Simulation summary

[ωB97M-V//r²SCAN+rVV10] ZrO2(-111) (monoclinic, fluorinated surface, 18.0 F/nm²), reaction ZrBr* + 3 F* → Zr vacancy + ZrF3Br(g) at a top Zr atom (originally bonded to already come out onto the surface, 6.4 Å from its site, and has 6 F), restructured surface, 1.33 nm² supercell (remark: not checked against measurements; a state may be metastable; the surface has many rebuilt forms, and lower ones may exist; the surface is metastable, as it has a lower form): desorption energy of the etching product = 2.52 eV
[HSE06 (partly with r²SCAN force constants) + T-matrix and Boltzmann transport] ZnInGaO4 (indium gallium zinc oxide) (space group R3m), Ga-site P, ordered model, q = +2, n_def = 1×10²⁰ cm⁻³, T = 300 K, BTE-RTA without phonon-carrier scattering (remark: the same calculation in r2SCAN missed its lab check on dopants that give free carriers; the defect's scattering is probably a little low; the real, disordered material conducts heat much less well): phonon frequency at 50% cumulative lattice thermal conductivity = 1.6 THz, phonon mean-free-path threshold below which 50% of heat conduction occurs = 210 nm
[r²SCAN-D4//ωB97X-D3(BJ)] dissociative attachment process e + Ti(O)H2 → H + Ti(O)H⁻ in the gas phase (remark: not checked against measurements): thermochemical threshold E_th(0 K) = 1.45 eV
[HSE06-D3(BJ)//r²SCAN+rVV10 with a ωB97M-V cluster correction] Ge(100)-(2×1), with one Cl on each dimer atom, etch step H(g) → H (on its neighbour Ge), with the surface's Ge-Ge parted (the first reaction of H• near the Ge-Ge back bond of (*Ge)2GeCl2; once the site has reacted with 1 Cl2), 1.28 nm² cell (remark: r2SCAN+rVV10 missed its lab check on barriers; a lower path may exist; another bond may react more easily; includes the strain of a crowded layer; semilocal DFT tends to lower or remove radicals' barriers; the saddle may be that of another motion): E_a from the adsorbed state = 0.08 eV, saddle-point energy relative to the separated reactants = 0.08 eV, barrier height for the reverse reaction = 1.14 eV, maximum energy climb along the reaction path, from any state to a later one = 0.08 eV
[LDA] tetragonal (P42/nmc) Hf0.5Zr0.5O2 with Al on 9.38% of the cation sites and P on 9.38% of the cation sites, stress-free, one quasi-random Hf13Zr13Al3P3O64 cell (remark: not checked against measurements; the tetragonal cell is distorted, and is tetragonal only on average): shortest edge length of the pseudo-cubic unit cell = 4.925 Å, middle pseudocubic lattice parameter = 5.046 Å, longest edge of the pseudocubic cell = 5.109 Å
[PBEsol] hydroxylated monoclinic HfO2(-111) with terminal and bridging OH densities of 2.3 and 2.3 nm⁻² respectively, band of the bend of OH bonded to two Hf (mixed with the Hf-O stretch of OH bonded to two Hf; the 2nd highest in wavenumber of 3 such; one mode per cell) at the reacting site before the step O-HfCl3* + H2O → O-HfCl2(OH)* + HCl (earlier: HfCl4 binds at O-H and loses Cl as HCl), 1.3 nm² surface cell (remark: not checked against measurements; less sure, as it couples to atoms that were held; rough, from few k-points): infrared intensity per cell, sum of the two in-plane polarizations = 82 km/mol
[RPBE] diffusion of the interstitial O along the Σ3 (111)[1-10] symmetric tilt grain boundary in CsCl-type RuAl (remark: not checked against measurements): migration energy barrier in the [1-10] direction = 1.14 eV, migration energy barrier in the [11-2] direction = 1.14 eV, minimum migration barrier over directions, relative to the bulk value = -0.12 eV, migration barrier in the easiest direction minus the bulk's, plus the segregation energy = -0.96 eV
[r²SCAN+rVV10] single Fe atom on unsupported graphene with a six-carbon pore, one hexagon in size, whose 6 pore-edge atoms are substituted by O (remark: this method missed its lab check): depth of the deepest binding site below the free-atom energy (positive if bound) = 1.36 eV, most favorable site energy measured from bulk iron = 3.53 eV, energy of the most strongly bound site measured from the adatom state on the pristine sheet = -0.70 eV
[CCSD(T)//ωB97X-D3(BJ)] gas-phase dissociation TeCl(OEt) → TeCl + OEt (remark: not checked against measurements; a structure keeps a stray imaginary mode): 0 K bond dissociation energy = 2.32 eV
[PBE0-D3(BJ)/SMD//B3LYP-D4] the aqueous reaction HCl + Y(OH)2(OYCl2(H2O))(H2O) → YCl3(H2O) + Y(OH)3(H2O), undissociated molecules at 1 mol/L in pure water, no explicit solvent (remark: checked against only a few measurements): reaction Gibbs energy Δ_rG at 25 °C = -19.0 kJ/mol
[optB88-vdW//rev-vdW-DF2] SiBr2N(CH3)2* → N(CH3)2* + SiBr2* on Si-terminated TaSi2(10-12) (remark: not checked against measurements): reaction energy with each species adsorbed separately = 0.21 eV
[rev-vdW-DF2] SiCl4 on the bare IrO2(110) surface, 0.83 intact molecules per nm² (remark: the same calculation in r2SCAN+rVV10 missed its lab check; the thin slab distorts; at best metastable, as a reacted form is lower in r2SCAN+rVV10): binding energy to the surface (negative if bound) = -1.48 eV
[r²SCAN+rVV10] amorphous Si2N2O substrate exposing 1.7 NH2, 3.4 OH and 3.4 NH sites per square nanometer, reaction Ru(tmm)(CO)3 → Ru(tmm)(CO)2* + CO (Ru(tmm)(CO)3 = tricarbonyl(trimethylenemethane)ruthenium) at a full inhibitor layer of (dimethylamino)trimethylsilane (bound by SiMe3(NMe2) + H* → SiC3H9* + C2H7N; 2.5 per nm²), less one molecule per cell,, surface cell area 1.18 nm² (remark: one patch of a glass that a learned potential made; the slab has a lower form): length of the reacting Ru–N bond in the transition-state structure = 3.22 Å, length of the reacting Ru–C bond in the transition-state structure = 3.10 Å
[RPBE on rescaled r²SCAN geometries] TiAl (space group P4/mmm), interstitial B, most stable site, B next to 2 Al and 4 Ti, B taken from α-rhombohedral B (remark: not checked against measurements; run without spin, though r2SCAN would give the crystal moments): dissolution energy neglecting zero-point vibrations = 0.06 eV
[RPBE//r²SCAN+rVV10] Si0.5Ge0.5(100)-(2×1), with one H on each dimer atom, after replacing 0.8 H per nm² by I, removal of one surface atom as GeI(g), 1.23 nm² cell (remark: not checked against measurements; an upper bound; one random arrangement of the alloy): lowest removal energy found among the sites, with any ligands supplied by the surface = 4.02 eV
[HSE06 on r²SCAN geometries] indium zinc oxide (amorphous, 2 In per 1 Zn), Zn atom (neighbours O at 1.87, 1.94 and 2.00 Å; nearest metal In at 2.96 Å; 2.36 Å from the defect) at an O vacancy holding one H (charge 0; as H on metal; the missing O was bonded to 3 In; nearest metals In at 1.7 Å, Zn at 2.4 Å, In at 2.5 Å, Zn at 2.5 Å and Zn at 3.2 Å) (remark: not checked against measurements; a learned potential made the glass; the structure isn't a minimum in HSE06; it may ionize in a larger cell; the isotropic part lacks core polarization; this form is never the stable one in HSE06): a_iso(⁶⁷Zn) = -10.0 MHz, zinc-67 principal hyperfine parameter A of smallest magnitude = -3.4 MHz, ⁶⁷Zn hyperfine coupling A_yy (intermediate-magnitude principal value) = -11.1 MHz, largest-magnitude ⁶⁷Zn A-tensor principal component = -15.6 MHz